intermetallic Ca2Pt4Ga3Al in P-4m2, Vac_Ca^{0} defect, periodic cell with 30 atoms | hybrid DFT (HSE06) | DOS within ~0.4 eV of EF: 0.338 states/eV per atom
pyrochlore Ca2Ta2O7, Co_Ca defect, on 1 of 8 sublattice sites | DFT-PBEsol | cell spin magnetic moment: 3 μ_B | max. atomic spin moment ms: 2.341 μ_B